When the Znᵢ defect in B-tantalum pentoxide is calculated with DD-RSH-CAM (remark: a lower state may be missing; a further charge may be stable; this method missed its lab check), the max. stable charge state q is 2 e and the lowest stable charge state is 0.00 e.
When interstitial Zn in γ-InSe in R3m is calculated with r2SCAN+rVV10 with HSE06 band edges (remark: a further charge may be stable; a lower state may be missing), the max. stable charge state q is 2 e and the lowest stable charge state is 0.00 e.
We ran DD-RSH-CAM on interstitial Na in wurtzite ZnO in P63mc (remark: a lower state may be missing; this method missed its lab check) and found that its max. stable charge state q is 1 e and its lowest stable charge state is 0.00 e.
We ran r2SCAN+rVV10 with HSE06 band edges on the Fᵢ defect in cubic indium arsenide in F-43m (remark: a lower state may be missing; this method missed its lab check) and found that its max. stable charge state q is 0.00 e and its lowest stable charge state is -1 e.
We ran DFT-HSE06 on the Co_{Ge} defect in α-germanium telluride in R3m (remark: this method missed its lab check) and found that its max. stable charge state q is 0.00 e and its lowest stable charge state is -1 e.
We ran r2SCAN+rVV10 with HSE06 band edges on the Rh_{Mo} defect in 2H-molybdenum disulfide in P6₃/mmc and found that its max. stable charge state q is 1 e.
We ran DD-RSH-CAM on the Cd_{Ga} defect in indium gallium zinc oxide in R3m (remark: a lower state may be missing; the carriers may be the host's own; a charge may not be stable; a further charge may be stable; this method missed its lab check) and found that its max. stable charge state q is 1 e.
When the Mnᵢ defect in h-boron nitride in P6₃/mmc is calculated with DFT-HSE06 (remark: a lower state may be missing; a further charge may be stable; this method missed its lab check), the max. stable charge state q is 2 e.
When P on La's site in hexagonal La2O3 in P-3m1 is calculated with r2SCAN with HSE06 band edges (remark: a further charge may be stable), the max. stable charge state q is 2 e and the lowest stable charge state is 0.00 e.
When the Cu_{Al} defect in alpha-alumina is calculated with DD-RSH-CAM (remark: the carriers may be the host's own; a charge may not be stable; this method missed its lab check), the max. stable charge state q is 2 e.
When the Siᵢ defect in bixbyite indium oxide is calculated with r2SCAN with HSE06 band edges (remark: a lower state may be missing; a further charge may be stable), the max. stable charge state q is 4 e and the lowest stable charge state is 3 e.
When Mo on Ga's site in zinc-blende GaP in F-43m is calculated with DFT-HSE06, the max. stable charge state q is 1 e and the lowest stable charge state is -1 e.